First-principles data

Q: What does r2SCAN+rVV10 give for one Cl2 molecule in vitreous SiO$_{2}$ (single-cell bottleneck in a ring containing 9 silicon and 9 oxygen atoms, center-to-nearest-atom distance 2.17 Å in the pristine glass, closest approach 2.71 Å between Cl and O, evaluated at the transition state) (remark: a learned potential made the glass)?
A: The highest harmonic frequency of the guest (host atoms fixed) is 540 1/cm, the 2nd highest harmonic eigenfrequency of the guest with the glass immobilised is 260 1/cm, the harmonic wavenumber ν̃ of the 3rd highest guest mode in a rigid glass matrix is 190 1/cm, the 4th highest harmonic frequency from the guest-only partial Hessian is 130 1/cm and the 5th highest harmonic frequency from the guest-only partial Hessian is 110 1/cm.